DFT results

hexagonal NiPd₃ (0001) (P6₃/mmc), d_slab = 8.8 Å
functional: PBEsol
E_surf: 1.69 J m-2

Cs2BiF6 (P-3m1), (10-10) surface, 11.2 Å film
functional: r2SCAN
E_surf: 0.17 J m-2

trigonal PtRbCsC₂ (112̄0) (P3m1), d_slab = 11.0 Å
functional: PBEsol
E_surf: 0.28 J m-2

cubic SnCu₃ (111) (Pm3̄m), d_slab = 6.6 Å
functional: rMS-RPBEl
remark: doubtful: it includes the strain energy of another functional's geometry
E_surf: 0.75 J m-2

tetragonal Nb₃Ti₄ (101) (I4/mmm), d_slab = 9.7 Å
functional: HSE06
remark: doubtful: it includes the strain energy of another functional's geometry
E_surf: 1.98 J m-2

tetragonal CoCr₂ (110) (I4/mmm), d_slab = 8.5 Å
functional: HSE06
remark: doubtful: it includes the strain energy of another functional's geometry
E_surf: 3.62 J m-2

orthorhombic Au₂BaGeTe₄ (010) (I222), d_slab = 11.9 Å
functional: HSE06
E_surf: 0.10 J m-2

hexagonal Sc₂TeS (112̄0) (P6₃/mmc), d_slab = 5.7 Å
functional: MACE-MPA-0 (machine-learned potential)
E_surf: 0.76 J m-2

orthorhombic HgMgS₂ (010) (Pmc2₁), d_slab = 7.0 Å
functional: SevenNet-0+D3(BJ) (machine-learned potential)
E_surf: 0.33 J m-2

orthorhombic AlCsH₂ (100) (Cmcm), d_slab = 5.9 Å
functional: PBEsol
E_surf: 0.28 J m-2

rhombohedral Sn₂Pd₄ScMg (112̄0) (R3̄m), d_slab = 9.1 Å
functional: PET-OMat-S (machine-learned potential)
E_surf: 0.90 J m-2

tetragonal GaFeMn (110) (I4mm), d_slab = 3.7 Å
functional: PET-OMat-S (machine-learned potential)
E_surf: 1.61 J m-2